compound, space group, system, theory, result
Cd2SeTe, P3m1, -, LDA, lattice parameter along the a axis 4.376 Å; lattice parameter c 7.167 Å
HgZnS2, P3m1, -, PBEsol, lattice parameter along the a axis 3.953 Å; lattice parameter c 13.14 Å
Li5TlIn, R3m, -, LDA, lattice parameter along the a axis 4.559 Å; lattice parameter c 19.78 Å
ScZnInO4, R3m, at a (0001) biaxial strain of +3%, PBEsol, lattice parameter along the a axis 3.503 Å; lattice parameter c 25.70 Å
BaMg14Ga, Amm2, -, LDA, lattice parameter along the a axis 10.14 Å; b lattice parameter 6.276 Å; lattice parameter c 11.68 Å
In3GaAl2Sb6, P-4m2, "Sn_In defect (site 1 of 2), 1/6 substitution", PBE, lattice parameter along the a axis 4.567 Å; lattice parameter c 19.34 Å; average of the 4 shortest interatomic distances from the doping site 2.907 Å; volumetric strain based on volume per atom 1.203 %
Cr3Ga, Pm-3n, "Zn substituting for Ga, 1 in 8", PBEsol, lattice parameter along the a axis 4.532 Å; average of the 12 shortest interatomic distances from the doping site 2.527 Å; volumetric strain based on volume per atom -0.140 %
TlGaSeTe, P-6m2, "Sb_Te defect, 1/8 substitution", PBE+D3(BJ), lattice parameter along the a axis 4.143 Å; lattice parameter c 16.49 Å; average of the 3 shortest interatomic distances from the doping site 2.626 Å; volumetric strain based on volume per atom -0.804 %
Co2ZrSi2, I4/mmm, "Mn_Co defect, 1/10 substitution", PBEsol, lattice parameter along the a axis 3.727 Å; lattice parameter c 9.526 Å; average of the 4 shortest interatomic distances from the doping site 2.228 Å; volumetric strain based on volume per atom 0.599 %
In5AlAs6, Cm, "Sn_As defect (site 3 of 6), 16.7% Sn substitution", PBE, lattice parameter along the a axis 22.89 Å; b lattice parameter 4.347 Å; lattice parameter c 7.591 Å; average of the 4 shortest interatomic distances from the doping site 2.786 Å; volumetric strain based on volume per atom 4.450 %
SnSi5C4Ge2, P3m1, "Ga_Si defect (site 4 of 5), 1/15 substitution", PBEsol, lattice parameter along the a axis 3.360 Å; lattice parameter c 17.47 Å; average of the 4 shortest interatomic distances from the doping site 2.128 Å; volumetric strain based on volume per atom 0.546 %
Ge7Si3, R3m, -, PBEsol, lattice parameter along the a axis 3.967 Å; lattice parameter c 48.53 Å